Simulation summary

Within r²SCAN+rVV10, the etch step (*Si)2(*SiH)Si• + CH3F(g) → (*Si)2(*SiH)SiF + CH3(g) (the dangling bond taking F from CH3F) on H-terminated Si(100)-(2×1) (one H per dimer atom) (1.18 nm² cell) is found to have a Si-F distance at the transition state (a bond that the reaction forms) of 1.95 Å, a fluorine–carbon separation in the transition state for the bond that breaks of 1.65 Å and a lower bound on the imaginary frequency of the transition state of 732 cm⁻¹.

Within r²SCAN+rVV10, the etch step (*O)SiF3 + HF(g) → *OH + SiF4(g) (HF breaking the last Si-O back bond; once the site has reacted with 2 HF) on α-cristobalite SiO2(101) with 4.9 NH2 per nm² (1.63 nm² cell) (remark: the surface is metastable, as it has a lower form) is found to have a Si-F distance at the transition state (a bond that the reaction forms) of 1.66 Å, a O-H distance at the transition state (a bond that the reaction forms) of 1.32 Å, a fluorine–hydrogen separation in the transition state for the bond that breaks of 2.19 Å, a silicon–oxygen separation in the transition state for the bond that breaks of 1.74 Å and a lower bound on the imaginary frequency of the transition state of 840 cm⁻¹.